DFT results

Fe9Ge2Zn (P-3m1) by r2SCAN → mass per unit volume 8.21 g/cm³, decomposition energy (negative if stable) 73 meV atom⁻¹, cohesive energy 4.26 eV per atom, density of states at the Fermi energy 0.86 per eV per atom
P2Sc3 (Pnma) by PBEsol → mass per unit volume 3.56 g/cm³, decomposition energy (negative if stable) 24 meV atom⁻¹, density of states at the Fermi energy 1.12 per eV per atom
AgCdInS3 (Cc) by r2SCAN+rVV10 → atomic volume 24.6 A^3/atom
LaRhTe (P63/mmc) by r2SCANh → atomic volume 24.4 A^3/atom
HgLiPS4 (I-4) by r2SCAN → mass per unit volume 3.68 g/cm³, decomposition energy (negative if stable) -1 meV atom⁻¹, cohesive energy 3.05 eV per atom
Ce5Ga2Ge (I4/mcm) by r2SCAN → atomic volume 26.9 A^3/atom
Fe2Ge4Ho3 (C2/m) by r2SCAN (remark: 4f moments left out) → maximum magnetic moment on an individual atom 2.40 μB, spontaneous magnetization 0.00 T, Fermi-level spin polarization magnitude 0.00 %, energy of the lowest non-ferromagnetic order relative to the ferromagnetic state -76 meV per magnetic atom
Br3Ca3N (P2_1/m) by r2SCAN+rVV10 → incompressibility 36 GPa
InKO2 (R-3m) by HSE06 → calculated energy gap 3.81 eV
L11 CuNi by PBEsol → Allen–Dynes logarithmic average frequency 23.7 meV, λ⟨ω²⟩ 69 meV²
Cu17In2 (R-3m) by r2SCAN → incompressibility 133 GPa
huntite-type B4Fe3LaO12 by derived from the RPA on the spins' coupling (on r2SCAN+U's orbitals) → ΔE_RPA = E(FM) − E(lowest antiparallel order) 13 meV per magnetic atom